Simulation summary

With GGA-PBE, we obtain for ordered Sr0.5Ca0.5MgH4 (space group P-3m1, trigonal) (remark: doubtful) a mh* (harmonic average over directions) of 1.606 m_e.
With rev-vdW-DF2, we obtain for ordered WS0.75Se1.25 (space group P3m1, trigonal) (ε_[0001] = +0.75%, uniaxial) a mh* (harmonic average over directions) of 0.904 m_e, an E_strained − E_unstrained of 0.100 meV atom⁻¹ and a uniaxial stress (+ tensile, − compressive) of 0.351 GPa.
Calculations on Mg2Pb (space group Fm-3m) (at 4 GPa) with r²SCAN (remark: doubtful: the gap is so narrow that the bands may be inverted) yield a mh* (harmonic average over directions) of 0.119 m_e. In the lab, Mg2Pb (Fm-3m) at ambient pressure shows a hole mass of 0.35 m_e.
With GGA-PBE, we obtain for TiSiC2 (space group P63mc, hexagonal) (remark: doubtful) a mh* (harmonic average over directions) of 1.586 m_e.
Calculations on KO4I (space group I41/a) (on the lattice of KO4Br) with GGA-PBE (remark: doubtful) yield a mh* (harmonic average over directions) of 8.236 m_e.
With vdW-DF, we obtain for Ta2O5 (space group Pmmn) (+2.25% biaxial strain in the (001) plane) a mh* (harmonic average over directions) of 2.269 m_e.
With PBEsol+U, we obtain for Pb3Ti2SnO9 (space group P4/mmm, tetragonal) (remark: doubtful) a mh* (harmonic average over directions) of 0.477 m_e.
With GGA-PBE, we obtain for rutile TiO2 ((110) in-plane biaxial strain of +2.4%) a mh* (harmonic average over directions) of 3.113 m_e, an E_strained − E_unstrained of 20.09 meV atom⁻¹ and a ⟨σ∥⟩ (tension positive) of 12.08 GPa. As measured, unstrained TiO2 (anatase, I41/amd) has a hole mass of 0.8 m_e (298 K).